Crystal & Space group & System & Theory & Remark & Result \\
\hline
zinc-blende boron monoarsenide & - & substitutional Zn on the B site, charge -1, atom: B with 4 As at 2.05 to 2.08 Å, 3.4 Å from the defect & r2SCAN meta-GGA & - & ground-state Bader charge of B 0.18 e; Bader charge difference Δq of B (defective minus pristine crystal) 0.01 e \\
isolated slab with 2 metal-atom layers built from bulk P21/c Hf0.5Zr0.5O2 in the (-111) orientation & - & Hf and Zr in alternate planes, with 4 × (O replaced by 2 F) on each face per 44 Å² cell & one-shot HSE06 on r2SCAN+rVV10 orbitals and geometries & this method missed its lab check; it may have no barrier to the lower form; only metastable; the k-mesh can miss a band edge & ionization energy from the bulk VBM at the surface with the higher vacuum level 10.95 eV; ionization energy from the bulk VBM at the surface with the lower vacuum level 10.41 eV \\
the aqueous equilibrium [WO(OH)3(H2O)2] + HF ⇌ [WOF(OH)2(H2O)2] + H2O & - & - & r2SCAN-D4/SMD//B3LYP-D4 with no outer waters & not checked against measurements, and ωB97M-V/SMD's mean absolute error on binding constants is 8.1 log units & log10 equilibrium constant (25 °C) 8.2 \\
reaction IrO(chd)* → Ir(chd)* + O* on Ir(111) & - & chd: 1,3-cyclohexadiene & r2SCAN+rVV10//rev-vdW-DF2 & the same calculation in rev-vdW-DF2 missed its lab check & transition-state energy relative to the adsorbed reactant 0.51 eV \\
layered hexagonal (held flat) GaN with La on 33.3% of the cation sites & - & stress-free, one quasi-random Ga32La16N48 cell & r2SCAN+rVV10 & - & average effective coordination number of Ga 3.5; average bond length l_av of Ga 1.951 Å; average effective coordination number of La 4.2; average bond length l_av of La 2.394 Å; average effective coordination number of N 2.7; average bond length l_av of N 1.975 Å \\
RuO(MeCp) adsorbed on Ru(0001) & - & - & r2SCAN+rVV10//rev-vdW-DF2 & the same calculation in rev-vdW-DF2 missed its lab check & reaction energy to form it from solid ruthenium and gaseous CH4, H2O and H2 5.86 eV \\
gas-phase reaction Y(NH2)3 → Y(NH2)2 + NH2 & - & - & a collision-limit estimate on PBE0-D3(BJ) & not checked against measurements & upper bound on log10(k∞/s⁻¹) at 200 °C -24.6; upper bound on log10(k∞/s⁻¹) at 300 °C -17.1; upper bound on log10(k∞/s⁻¹) at 400 °C -11.8 \\
bare Cu(111) & - & ordered monolayer of the phosphonic acid C6H7O3P (R-PO(OH)2 → RPO3* + H2, R = phenyl), 5.21 molecules per nm², 2 per cell & BEEF-vdW on rev-vdW-DF2 geometries & not checked against measurements & work function Φ of the uncoated substrate 4.99 eV \\
cubic diamond (C) & - & H_i, charge 0, spin 1/2, about D3d symmetry, nucleus: H with 2 C at 1.13 Å, part of the defect, 1.13 Å from the atom with the most spin & HSE06 hybrid DFT & - & smallest-magnitude principal value of the ¹H hyperfine tensor 38.8 MHz; ¹H principal hyperfine coupling constant (intermediate in magnitude) -197 MHz; largest-magnitude eigenvalue of A(¹H) -197 MHz \\
fluorinated α-Al2O3(0001) with 10.2 F/nm² & - & reaction Al(PMe3)2* + 3 F* → Al vacancy + AlF3(PMe3)2(g) at a top Al atom (originally bonded to 3 F and 3 O), in a rebuilt form of the surface, 1.37 nm² cell & ωB97M-V//r2SCAN+rVV10 & not checked against measurements; a state may be metastable; the starting site has a lower form; the surface has many rebuilt forms, and lower ones may exist & energy to desorb the etch product 4.69 eV \\
fcc Cu(111) / 1 atomic plane of hcp Ru(0001) / fcc Cu(111) junction & - & listed from the bottom up, matched at 13:12:13 surface cells, strained by up to 1.8%, each crystal's close-packed rows turned from the last one's by 16° then 16°, the two leads aligned & r2SCAN + Landauer transport & this method missed its lab check on sharp joins of pure metals; an idealized interface; a layer is distorted or partly rebuilt; it has moments that may be an artifact; a lower structure may exist & spin-up RA product 0.771 fΩ m²; AR_↓ 0.982 fΩ m² \\
initially bare Ni(111), after adsorbing 14.4 Cl per nm² & - & 0.62 nm² cell & r2SCAN+rVV10 & a rebuilt layer, which a real surface needn't reach; from a provisional projection; its electronic state is in doubt & mean chlorine–nickel ICOHP for added chlorine that is 3-fold coordinated by nickel and sits over 0.6 Å below at least one of those atoms -1.57 eV; average ICOBI-derived bond order between added Cl and its bonded Ni neighbors (3 in all, at least one more than 0.6 Å above it) 0.23 \\
clean (110)-oriented RuAl surface & - & C atom (bonded to H and 2 C, and to Ru of the surface; one of 4 alike) of intact adsorbed benzotriazole, coverage 1.00 per nm² & r2SCAN ΔSCF on r2SCAN+rVV10 geometries & not checked against measurements & core-level C 1s binding-energy shift (relative to C bonded to H and 2 C in gaseous benzotriazole, 1.38 and 1.40 Å from its heavy neighbours, after adding the adsorbate-free surface's work function) -1.42 eV; initial-state part of the C 1s shift (relative to C bonded to H and 2 C in gaseous benzotriazole, 1.38 and 1.40 Å from its heavy neighbours, after adding the adsorbate-free surface's work function) 1.17 eV; final-state (screening) part of the C 1s shift (relative to C bonded to H and 2 C in gaseous benzotriazole, 1.38 and 1.40 Å from its heavy neighbours, after adding the adsorbate-free surface's work function) -2.59 eV \\
single gas-phase pair of neutral P and Sb atoms & - & lowest electronic state found, spin-unrestricted & scalar-relativistic r2SCAN & - & ⟨S²⟩ at 2.2 Å 0.00 \\
Zr in place of Hf at the 180° domain wall on (100) in polar orthorhombic (Pca21) Hf0.5Zr0.5O2 & - & with the tetragonal pattern reversed and the polar layers in register, cations ordered in planes that alternate along c, charge 0, defect at (0, 0, 0) of the non-polar parent's cell, one defect per 51 Å² of wall, wall moving with oxygen crossing the cation plane & PBEsol on r2SCAN+rVV10 geometries & not checked against measurements & barrier to the wall stepping through the defect in the more favourable direction 0.072 eV; energy barrier for the DW to step through the point defect, hard direction of motion 0.088 eV; overall energy barrier for the domain wall to pass the defect, easier direction 0.143 eV; overall activation energy for the domain wall to cross the defect, harder direction 0.148 eV; barrier to domain-wall motion in the defect-free reference, same wall area 0.116 eV \\
diamond cubic Si & Fd-3m & Al_i, in its lowest form at each charge & DD-r2SCAN & - & trace of the relaxation volume tensor for q = +1, E_F at the VBM 12.0 Å^3; relaxation volume ΔV_rel of the +1 charge state, Fermi energy at the conduction band edge 9.3 Å^3; linear strain dependence of the formation energy under in-plane biaxial tension on (001), defect charge +1, Fermi level pinned at the valence band edge -94 meV/%; strain derivative of the defect formation energy under uniaxial tension along [110], charge state +1, Fermi level at the VBM -44 meV/% \\
gaseous FeBr2(CO)2⁺ & - & sextet, cation of: dibromodicarbonyliron & PBE0-D3(BJ)//ωB97X-D3(BJ) & a ground state's spin is unsure & electronic energy difference E(quartet) − E(sextet) 0.10 eV \\
MeNH2 adsorbed on fluorinated monoclinic HfO2(-111), with 18.3 F per nm² & - & coverage 0.76 per nm², intact & r2SCAN+rVV10 & not checked against measurements; the surface is metastable, as it has a lower form; a bond of the surface opens & adsorbate binding energy E_b (more negative = stronger binding) -1.65 eV \\
4H-SiC & - & Ge_C, 4H polytype, hexagonal (h) C site, charge +1, 1 unpaired electron, no free-carrier scattering, 1e20 defects/cm³, averaged over directions & r2SCAN + T-matrix and Boltzmann transport & this method missed its lab check on dopants that give free carriers; the defect's scattering is probably a little low; leaves out scattering by the defect's spin or reorientation; rough, as its electronic state depends on the k-points & lattice thermal conductivity κ_L at 300 K including only the force-constant perturbation of the defect 199 W/(m K) \\
O vacancy near the HfO2/SiO2/Si0.75Ge0.25(001) interface (Si0.75Ge0.25 strained to Si) & - & 0.7 Å into the amorphous SiO2 from interface 1, the upper (001) face of Si0.75Ge0.25 against SiO2, total charge 0, reaction: Si-Si + H2 → Si-H + H-Si & HISS + transition-state theory with a kT/h prefactor & one path at one site in one model; not checked against measurements & log10 k_−1 (k_−1 in s⁻¹, reverse step, ZPE-corrected) at 125 °C -19.2; log10 k_−1 (k_−1 in s⁻¹, reverse step, ZPE-corrected) at 400 °C -5.8 \\
anatase-type TiO2 with Ti-site co-doping by 1 Zn and 1 W per 8 formula units & - & lowest arrangement found, stress-free, space group P-42m, the ideal anatase cell's axes a ≤ b & DFT (PBEsol) & not checked against measurements & unit cell parameter a 3.774 Å; b-axis length 3.774 Å; c lattice parameter 9.746 Å; volume per f.u. 34.71 Å^3 \\
gaseous GeMe2Br & - & name: bromodimethylgermanium & binary-encounter-Bethe (BEB) theory on Hartree-Fock orbitals with an ωB97M-V threshold & not checked against measurements & electron-impact TICS at 8 eV 0.0153 Å²; electron-impact TICS at 10 eV 0.339 Å²; electron-impact TICS at 12 eV 0.945 Å²; electron-impact TICS at 15 eV 2.67 Å²; electron-impact TICS at 20 eV 5.88 Å²; electron-impact TICS at 30 eV 10.1 Å² \\
β-Si3N4 & P63/m & C_Si–H_i complex, charge -3 & r2SCAN meta-GGA & - & Bader atomic charge at a single Si site (distance to defect centre: 3.1 Å) 3.06 e; Bader atomic charge at a single N site (distance to defect centre: 3.2 Å) -2.31 e; Bader atomic charge at a single Si site (distance to defect centre: 3.2 Å) 3.08 e; Bader atomic charge at a single Si site (distance to defect centre: 3.3 Å) 3.08 e; Bader atomic charge at a single N site (distance to defect centre: 3.4 Å) -2.32 e; 2-atom average of the N net atomic charge (Bader) at 4.1 Å from the defect center -2.29 e \\
cyclo[CCHCHCHCH]* → CHCHCHCHC* on Si-terminated PtSi(011) (b < a < c) & - & - & harmonic transition-state theory on r2SCAN+rVV10//rev-vdW-DF2 & the same calculation in rev-vdW-DF2 missed its lab check on barriers; the surface itself rearranges & log10 of the reverse rate constant in s⁻¹ at 300 °C -0.1 \\